Calculations on kesterite-type ZnCu2GeTe4 with r²SCAN yield a width of the hyperbolic range of photon energy of 0.00 eV, a chroma C* of 7, a lightness L* of 62.4, a redness a* of -2, a yellowness b* of -7 and a share of sunlight that a flat surface absorbs of 65 %.

Calculations on orthorhombic Y2Ge3 in Immm with r²SCAN yield a width of the hyperbolic range of photon energy of 0.00 eV, a chroma C* of 1, a lightness L* of 79, a redness a* of -1, a yellowness b* of 0.0 and a least plasma energy over polarisations of 3.13 eV.

Calculations on Fe6RhGe in P4/mmm with r²SCAN yield a width of the hyperbolic range of photon energy of 0.00 eV, a chroma C* of 5, a lightness L* of 81, a redness a* of 1, a yellowness b* of 5 and a least plasma energy over polarisations of 5.02 eV.

Calculations on trigonal Co2Fe7 in P-3m1 with r²SCAN yield a width of the hyperbolic range of photon energy of 0.00 eV, a chroma C* of 4, a lightness L* of 79, a redness a* of -1, a yellowness b* of 4 and a least plasma energy over polarisations of 5.90 eV.